DFT results

formula, symmetry, theory, result
V₂MoO₈, Cm, r2SCAN+rVV10, density 3.80 g/cm^3
SrAsH, P2₁/m, r²SCAN, calculated bandgap 0.91 eV
Co₅MnSe₈, F-43m, r²SCAN, compression modulus 88 GPa
LaZnFe₂O₆, Pm, r2SCAN+U, electron band mass 0.56 m0
CsMoH₂Cl₈, P-1, r2SCAN+U+rVV10, ΔHf -1.07 eV/atom
Sr₃Ir₄Zn₂, C2/m, r²SCAN, density of states at the Fermi level 0.64 per eV per atom
CuAgZn₅, P4/mmm, r²SCAN, main component Vzz of the EFG tensor at Cu 2.06 ×10²¹ V/m²; EFG asymmetry parameter η at the Cu site 0.00; magnitude of CQ(Cu) 10.9 MHz; highest Cu NQR frequency 5.47 MHz
KCo₂In₉, P6/mmm, r²SCAN, spectral extent of optical hyperbolicity 0.00 eV; avg. Im ε_inter for λ from 800 to 2500 nm 36
C15H15Cl5Cu5N3S3, Cm, r2SCAN+rVV10, shear modulus μ 8.3 GPa; E 22.5 GPa; transverse contraction ratio 0.35; density 2.49 g/cm^3; bulk modulus (K) 21.6 GPa; universal anisotropy index A^U 3.1
RhBi3, Im-3, r2SCAN+rVV10, 4d-projected local density of states at the Fermi level per eV per rhodium atom 0.027; 6s-projected local density of states at the Fermi level per eV per bismuth atom 0.003; 6p-projected local density of states at the Fermi level per eV per bismuth atom 0.061
InPO₄, I-4, r2SCAN + SOC, spin splitting ΔEVB 3 meV; conduction band spin-splitting energy 0.00 meV
Ba₂PdPtBi₄, Amm2, r2SCAN+rVV10, compression modulus 57 GPa